Simulation summary

Calculations on a Se atom (bonded to 2 H, and to Rh of the surface) of intact adsorbed H2Se on bare Rh(111) (coverage 1.01 per nm²) with r2SCAN on r2SCAN+rVV10 geometries (remark: at best metastable, as a reacted form is lower) yield a Bader charge of Se (ground state) of 0.32 e, a Bader charge of Se (with the core hole, counting its charge) of 0.17 e and an adsorbate's gain of Bader electrons with the core hole (which overstates the charge transfer) of 0.74.
Calculations on Si(CH3)3(N(C(CH3)(NCH3))(CH3)) adsorbed on Ru(0001) with detailed balance with unit sticking on r2SCAN+rVV10//rev-vdW-DF2 (remark: the same calculation in rev-vdW-DF2 missed its lab check on binding energies) yield a log10 of the desorption rate constant in s⁻¹ (200 °C) of -4.4, a log10 of the desorption rate constant in s⁻¹ (300 °C) of 0.2 and a log10 of the desorption rate constant in s⁻¹ (400 °C) of 3.4.